First-principles data

Bi(TeO3)F (space group P21/m); r²SCAN; density 5.98 g cm⁻³; E_compound − E_competing phases 35 meV per atom; cohesion energy 3.81 eV per atom
orthorhombic ordered Mg₀.₅Zn₀.₅Te₀.₂₅Se₀.₇₅ (space group Amm2); HSE06; calculated band gap 2.2 eV
Zr2Nb2MoAl (space group Cmcm); isotropic Eliashberg theory in r2SCAN; r2SCAN superconducting transition temperature from isotropic Eliashberg theory 8.6 K
trigonal YAgMgS₃ (space group P3m1), gap: HSE06, wavelength: 589, thickness: 500; PBEsol with independent particles and HSE06's gap, at 589 nm; refractive index at 589 nm (for photon energies below the direct gap) 2.56; birefringence at 589 nm (if below the direct band gap) 0.018